Relaxed structures from a DFT study of these cases:
- MoF6 adsorbed on a disordered RuO2 layer on Ru(0001), with 3.8 OH per nm² (a model of ruthenium's native oxide)
- the reaction O-H* + MoF6 → O-MoF5* + HF on a disordered RuO2 layer on Ru(0001), with 3.8 OH per nm² (a model of ruthenium's native oxide)
- the reaction MoF6 → MoF5* + F* on a disordered RuO2 layer on Ru(0001), with 3.8 OH per nm² (a model of ruthenium's native oxide)

They can include metastable forms and reference structures, such as a clean host or a free molecule. Learned potentials proposed many of the starting structures, and made any amorphous part.

A slab (F6H6MoO35Ru91, net moment 0.2 μB), relaxed in r2SCAN+rVV10 with the first 25 atoms held:
139
Lattice="13.485 0 0 -6.7425 11.6784 0 0 0 27.5" pbc="T T F"
Ru 1.348 0.779 6
Ru 4.045 0.779 6
Ru 6.742 0.779 6
Ru 9.44 0.779 6
Ru 12.136 0.779 6
Ru 0 3.114 6
Ru 2.697 3.114 6
Ru 5.394 3.114 6
Ru 8.091 3.114 6
Ru 10.788 3.114 6
Ru -1.348 5.45 6
Ru 1.348 5.45 6
Ru 4.045 5.45 6
Ru 6.742 5.45 6
Ru 9.44 5.45 6
Ru -2.697 7.786 6
Ru 0 7.786 6
Ru 2.697 7.786 6
Ru 5.394 7.786 6
Ru 8.091 7.786 6
Ru -4.045 10.121 6
Ru -1.348 10.121 6
Ru 1.348 10.121 6
Ru 4.045 10.121 6
Ru 6.742 10.121 6
Ru 5.387 1.56 8.025
Ru 1.339 3.897 8.021
Ru 4.038 3.902 8.041
Ru 9.43 3.886 8.018
Ru -2.681 6.23 8.029
Ru -0.018 6.244 8.024
Ru 2.733 6.235 8.044
Ru 1.355 8.569 8.027
Ru 6.747 8.557 8.023
Ru -5.374 10.913 8.033
Ru -2.704 10.884 8.042
Ru 0.004 1.536 8.062
Ru 8.097 1.547 8.064
Ru 10.776 1.547 8.067
Ru 2.667 1.564 8.065
Ru -1.359 3.893 8.053
Ru 6.745 3.886 8.06
Ru 5.413 6.209 8.084
Ru 8.073 6.24 8.067
Ru -4.045 8.542 8.051
Ru -1.353 8.567 8.058
Ru 4.078 8.588 8.067
Ru -0.007 10.889 8.063
Ru 2.711 10.889 8.102
Ru 5.39 10.914 8.066
Ru 9.439 5.429 10.047
Ru 1.347 5.527 10.011
Ru 6.821 10.255 10.05
Ru 6.683 0.752 10.106
Ru 4.035 0.872 10.092
Ru 5.399 3.085 10.104
Ru 8.088 3.055 10.115
Ru 10.739 3.094 10.055
Ru -0.029 3.182 10.064
Ru 2.605 3.166 10.124
Ru -2.684 7.719 10.13
Ru -0.002 7.795 10.104
Ru 2.774 7.79 10.086
Ru 1.244 10.028 10.146
Ru -3.991 10.057 10.114
Ru 1.307 0.832 10.213
Ru 12.166 0.816 10.172
Ru 9.428 0.856 10.202
Ru -1.298 5.433 10.162
Ru 6.773 5.36 10.159
Ru 4.102 5.458 10.159
Ru 5.432 7.699 10.163
Ru 8.167 7.773 10.169
Ru -1.307 10.126 10.18
Ru 4.252 10.053 10.275
O 2.605 10.772 11.375
O -0.579 4.246 11.76
O -2.754 9.907 11.832
O 8.869 2.224 11.949
O 6.569 0.607 12.03
O 3.994 1.325 11.961
O 9.485 5.083 11.954
O 1.202 6.082 11.968
O 2.972 7.966 12.048
O 2.256 3.489 12.094
O 5.707 7.375 12.088
O 1.28 1.066 12.222
O 11.895 1.186 12.201
O 8.378 7.621 12.181
O 5.059 9.993 12.212
Ru 4.122 3.267 12.323
O 6.896 4.819 12.333
Ru 6.797 8.938 12.267
Ru 6.491 11.401 12.326
Ru -3.918 11.536 12.331
O 4.179 5.287 12.388
Ru 6.849 2.5 12.485
Ru -0.268 7.495 12.609
Ru -2.134 5.484 12.67
Ru -3.025 8.066 12.738
Ru 1.688 9.381 12.662
O -5.434 10.368 12.77
Ru -0.81 10.472 12.781
Ru 0.873 4.559 13.134
Ru 2.652 6.46 13.24
Ru 8.327 5.844 13.306
O 11.006 3.693 13.371
Ru 5.72 5.959 13.501
O 5.297 2.695 13.594
O -1.387 8.694 13.57
O -0.536 5.85 13.727
Ru 9.327 2.772 13.802
O -3.327 6.479 13.837
O 1.289 7.836 13.797
O 0.762 10.583 13.772
O -2.404 11.331 13.831
Ru 12.084 2.108 13.854
H 4.607 0.56 14.055
H 7.743 0.757 14.114
O 0.125 3.042 14.057
F -3.991 9.017 14.099
O 7.656 1.729 14.224
O 12.956 0.328 14.339
O 4.235 7.076 14.296
O 8.501 4.265 14.374
F 6.593 9.102 14.525
O 2.31 4.902 14.562
H 5.351 3.918 14.789
O 7.262 6.752 14.787
O 10.548 1.866 14.896
H 5.697 11.405 14.893
O 5.631 4.826 15.008
H 4.255 7.235 15.254
H 1.93 5.19 15.403
Mo 7.204 8.026 16.073
F -4.472 7.894 16.295
F 5.339 8.012 16.417
F 7.356 9.73 16.785
F 7.13 7 17.59
